| Compound | Space group | Case | Functional | Atomic volume [A^3/atom] |
|---|---|---|---|---|
| BaYF5 (barium yttrium fluoride) | P4/mmm, no. 123 | -2.25% biaxial strain in the (001) plane | r²SCAN+D3(BJ) | 13.6 |